DFT results

Task: estimate the PBEsol result for monoclinic Al<sub>3</sub>GaN<sub>4</sub> (No. 12) ((001)-plane biaxial strain: -2%).
Answer: unit-cell parameter a 10.09 Å, b-axis length 3.237 Å, c 10.31 Å, ρ 4.368 g/cm³, mean NN distance 1.895 Å and distance from gallium to the closest atom in its first coordination shell 1.911 Å

Q: What does PBE give for monoclinic BaSrTi<sub>2</sub>O<sub>6</sub> (BST50) (No. 6)?
A: The unit-cell parameter a is 4.035 Å, the b-axis length is 3.962 Å, the c is 8.058 Å, the ρ is 5.372 g/cm³, the mean NN distance is 2.063 Å and the lattice parameter β (conventional cell) is 90.35 °.

When unstrained SiO2 (hexagonal) is measured, the density is 2650 kg/m³, or 2.65 g/cm³ (298 K).
Task: estimate the r2SCAN result for tetragonal SiO<sub>2</sub> (silica) (No. 139) ((001)-plane biaxial strain: +1.5%).
Answer: unit-cell parameter a 9.075 Å, c 5.163 Å, ρ 1.877 g/cm³, mean NN distance 1.609 Å, distance from oxygen to the closest atom in its first coordination shell 1.605 Å and first-shell O bond distance (max.) 1.617 Å

Q: What does PBEsol give for tetragonal Ni<sub>3</sub>Pd<sub>3</sub>FeMn (No. 115) ((001)-plane biaxial strain: +1%)?
A: The unit-cell parameter a is 3.716 Å, the c is 7.319 Å, the ρ is 9.961 g/cm³, the mean NN distance is 2.552 Å, the distance from palladium to the closest atom in its first coordination shell is 2.540 Å and the first-shell Pd bond distance (max.) is 2.697 Å.